bare α-quartz SiO2(0001), closed by siloxane bridges, band of the rock of CH3 bonded to N (the 2nd highest in wavenumber of 4 such; one mode per cell) at the reacting site after the step SiMe3(NMe2) → SiMe3* + NMe2*, 1.4 nm² cell
functional: DFT (PBEsol)
remark: not checked against measurements; the product may have lower forms
infrared band strength per cell for out-of-plane polarisation: 1.1 km/mol